First-principles data

Q: What does r²SCAN on HSE06 geometries give for the Ga_Si-K_i associate in alpha-quartz silicon(IV) oxide (charge +1, spin 1/2, about C1 symmetry, nucleus: K with 8 O at 2.42 to 3.07 Å, part of the defect, 3.27 Å from the atom with the most spin) (remark: HSE06, which gave the structure, may spread the hole too far; the isotropic part lacks core polarization)?
A: The isotropic hyperfine constant a_iso of potassium-39 is -0.28 MHz and the anisotropic ³⁹K hyperfine constant b (A∥ = a + 2b) is 0.05 MHz.